| Crystal | Symmetry | Case | Functional | Remark | Energy of formation [eV] |
|---|---|---|---|---|---|
| CaAl$_{2}$S$_{2}$Se$_{2}$ | Cccm | neutral S-site vacancy, 56-atom cell, from the pure elements | PET-MAD-S 1.6 (machine-learned potential) | - | 3.93 |
| TiRu$_{3}$O$_{8}$ | P2/m | neutral O-site vacancy (site 2 of 4), 48-atom cell, from the pure elements | DFT-HSE06 | doubtful: it includes the strain energy of another functional's geometry | 2.49 |
| Ga4PAs3 | Pm | neutral As-on-P antisite (site 2 of 2), 32-atom cell, from the pure elements | DFT (LDA) | doubtful: it includes the strain energy of another functional's geometry | 0.10 |
| RbMg$_{4}$Bi$_{3}$ | P4/mmm | neutral Mg self-interstitial, 32-atom cell, from the pure elements | optB86b-vdW | doubtful: it includes the strain energy of another functional's geometry | 0.88 |
| ZrCo5 | F-43m | neutral Co vacancy (16-fold site), 24-atom cell, Co-rich | DFT-r2SCAN | - | 1.76 |
| Pt$_{4}$Cu$_{2}$Al$_{9}$ | P3m1 | neutral Pt-site vacancy (site 1 of 4), 45-atom cell, from the pure elements | DFT-r2SCAN | - | 3.43 |
| Pt4SSe6Te | Cm | neutral Pt vacancy (site 3 of 4), 24-atom cell, from the pure elements | DFT (LDA) | doubtful: it includes the strain energy of another functional's geometry | 2.87 |
| alpha-CaB$_{2}$H$_{8}$ | Fddd | neutral B-site vacancy, 44-atom cell, from the pure elements | DFT-r2SCAN | - | 3.17 |
| In$_{5}$Ga$_{3}$TeSe$_{7}$ | Pm | neutral Ga antisite on the Se site (site 4 of 7), 32-atom cell, from the pure elements | HSE06+D3(BJ) | doubtful: it includes the strain energy of another functional's geometry | 3.37 |
| perovskite-type TbRh3B | - | neutral Tb-site vacancy, 35 atoms per supercell, pure elements as reference | SOGGA | doubtful: it includes the strain energy of another functional's geometry | 6.41 |
| Ta$_{2}$NbAl$_{9}$ | I4/mmm | neutral Al antisite on the Nb site, 48-atom cell, from the pure elements | DFT-r2SCAN | - | 3.52 |
| FePd$_{2}$Ni$_{5}$ | I4/mmm | neutral Fe-site vacancy, 32-atom cell, from the pure elements | DFT-HSE06 | doubtful: it includes the strain energy of another functional's geometry | 1.56 |
| CaPtAuAl$_{2}$ | P4/nmm | neutral Al-site vacancy (5-fold site), 30-atom cell, from the pure elements | DFT-PBEsol | - | 1.54 |
| RuAl$_{6}$Si$_{2}$ | P31m | neutral Al antisite on the Si site, 27-atom cell, from the pure elements | OFR2 | - | 0.39 |
| W2CrSe4Te2 | P3m1 | neutral Te-on-W antisite (site 2 of 2), 36-atom cell, from the pure elements | DFT-PBEsol | doubtful: it includes the strain energy of another functional's geometry | 5.67 |
| Sr$_{2}$PtPd$_{3}$Ga$_{4}$ | P$\bar{4}$m2 | neutral Pt antisite on the Ga site (site 1 of 3), 30-atom cell, from the pure elements | DFT-HSE06 | doubtful: it includes the strain energy of another functional's geometry | 0.24 |
| Hf$_{4}$ZrS$_{8}$Te$_{2}$ | P3m1 | neutral S-site vacancy (site 4 of 8), 45-atom cell, from the pure elements | r2SCAN+D3(BJ) | - | 4.56 |
| AsP$_{5}$ | - | neutral P-site vacancy (site 4 of 5) in a sheet, 30-atom cell, As-rich | DFT-HSE06 | - | 1.88 |
| MgSe$_{2}$ | Pnnm | neutral Mg self-interstitial, 24-atom cell, Se-rich | PBEsol+D3(BJ) | doubtful: it includes the strain energy of another functional's geometry | 1.63 |
| K$_{2}$TeI$_{4}$ | I4/mmm | neutral I-site vacancy, 28-atom cell, from the pure elements | DFT-HSE06 | doubtful: it includes the strain energy of another functional's geometry | 1.53 |
| FeCoNiAl | F$\bar{4}$3m | neutral Co-site vacancy, 32-atom cell, from the pure elements | DFT-PBEsol | - | 1.01 |
| In$_{2}$GaPAs$_{2}$ | Pm | neutral In antisite on the Ga site (next to 3 As and 1 P), 24-atom cell, from the pure elements | DFT-r2SCAN | - | 0.04 |
| Pb$_{4}$Sn$_{2}$S$_{3}$Se$_{3}$ | Pmm2 | neutral S-site vacancy (site 1 of 3), 24-atom cell, from the pure elements | MS1 | - | 2.05 |
| Ni4ZnO8 | R-3m | neutral Zn-on-Ni antisite (site 2 of 2), 26-atom cell, from the pure elements | DFT-r2SCAN | not the ground state | 1.03 |